Computed values

a dielectric-dependent hybrid + spin-orbit coupling run on β-In0.5Al1.5O3/β-Ga1.75In0.25O3 on a (010) β-Ga1.75In0.25O3 substrate finished: band offset CBM(β-Ga1.75In0.25O3) − CBM(β-In0.5Al1.5O3) = -1.051 eV, calculated band gap of β-In0.5Al1.5O3 = 5.966 eV, calculated band gap of β-Ga1.75In0.25O3 = 4.747 eV
r²SCAN run on film of Sc₃Si₅ on Si(001), with interfacial P finished: specific interface energy γi = 0.72 J/m2
r2SCAN+rVV10 with dielectric-dependent hybrid r2SCAN band edges run on AlGaAs₂(100) (P4̄m2) [zincblende (110)]/ZnGeAs₂(110) (I4̄2d) interface (remark: not checked against measurements) finished: band offset VBM(AlGaAs₂) − VBM(ZnGeAs₂) = -0.42 eV, band offset CBM(AlGaAs₂) − CBM(ZnGeAs₂) = 0.46 eV
r2SCAN+rVV10 with HSE06 band edges run on Ca₂ZnN₂(001) (I4/mmm)/TiO₂(112) (I4₁/amd) interface finished: band offset VBM(Ca₂ZnN₂) − VBM(TiO₂) = 3.17 eV, band offset CBM(Ca₂ZnN₂) − CBM(TiO₂) = 1.18 eV
r2SCAN+rVV10 run on R-3m Bi3Se4(0001) on P63/mmc MoSe2(0001) finished: closest atomic contact across the interface = 3.54 Å, interface dipole potential step ΔV = 0.00 eV
r2SCAN+rVV10 with HSE06 band edges run on TeO₂(101) (P4₁2₁2)/SiO₂(101) (I4̄2d) interface finished: band offset VBM(TeO₂) − VBM(SiO₂) = 2.32 eV, band offset CBM(TeO₂) − CBM(SiO₂) = -1.38 eV
r2SCAN+rVV10 run on LiGaO₂(010) covered by Ni(001) finished: interfacial spacing d = 1.69 Å
r2SCAN+rVV10 with HSE06 band edges run on YScO₃(001) (Pnma)/Gd₃BiO₃(100) (C2/m) interface (remark: 4f levels left out) finished: band offset VBM(YScO₃) − VBM(Gd₃BiO₃) = -4.32 eV, band offset CBM(YScO₃) − CBM(Gd₃BiO₃) = 1.36 eV